DFT results

crystal & space group & case & method & mean atomic volume [Å³/atom] \\
\hline
Ge3 Mg1 S2 Se2 & R$\bar{3}$m & - & r²SCAN & 20.6 \\
O1 Ti2 Zr2 & P4/mmm & -1.6% biaxial strain in the (110) plane & LAK & 17.0 \\
Co2 Hf2 In1 Ir2 Zn1 & P$\bar{4}$m2 & - & r²SCAN & 15.5 \\
ordered In$_{0.75}$Ga$_{0.25}$Sb & P$\bar{4}$m2 & - & PBEsol & 33.1 \\
ordered Mg$_{0.5}$Zn$_{0.5}$Se & P1 & - & PBEsol & 24.2 \\
Cd1 Hg2 O3 & Cmc2$_1$ & - & rMS-RPBEl & 18.0 \\
Nb2Sn3S2Se8 & P3m1 & - & r²SCAN+rVV10 & 24.1 \\
magnesium orthostannate & C2/m & - & rigid-ion Morse (force field) & 11.6 \\